r2SCAN+rVV10 gives the reaction O-AlMe(OiPr)* + O3 → O-Al(OiPr)(OOOMe)* (oxidant's insertion; following O-H* + AlMe2(OiPr) → O-AlMe(OiPr)* + CH4; the grafted Al is bonded to one O and one OH of the surface) on OH-terminated α-cristobalite SiO2(101), 4.9 single SiOH/nm² (periodic surface cell, 1.63 nm²) (remark: not checked against measurements) an adsorption energy before reaction (negative if bound) of -0.32 eV and an E_rxn (product vs. separated reactants) of -3.50 eV.
HSE06-D3(BJ)//r2SCAN+rVV10 with a CCSD(T) cluster correction gives the reaction O-H* + SiH3(NiPr2) → O-SiH3* + HNiPr2 (first ligand exchange) on Si(100)-(2×1):OH,H (1 OH + 1 H per dimer, all OH on one side of the row) (slab area 1.18 nm² per cell) (remark: not checked against measurements) a reactant adsorption energy (negative if bound) of -0.70 eV, a ΔE from infinitely separated reactants to infinitely separated products of -0.84 eV, a ΔE (separated reactants → adsorbed products, before desorption) of -1.21 eV and a desorption energy E_des of the gaseous product of 0.37 eV.